DFT results

Compound	Space group	Case	Theory	Result
ZrHf2MoSi8	C222, #21	keeping the ZrTi2MoSi8 lattice	WC	calculated band gap 0.0 eV
Mg2SiSe6S	-	2D sheet	DFT-PBE	lattice constant a 6.757 Å; mean distance to the nearest neighbour 2.410 Å; height between the outermost atoms 3.593 Å; shortest distance from Si to its first shell of neighbours 2.187 Å; longest distance from Si to its first shell of neighbours 2.294 Å